Q: What does PBEsol+DMFT give for Hf2FeCo6 [C2/m] (+3% biaxial strain in the (010) plane)?
A: The largest lasting moment of a d shell in the paramagnet is 1.308 μB, the largest instantaneous moment of a d shell is 2.094 μB and the mass enhancement of the quasiparticles is 2.059.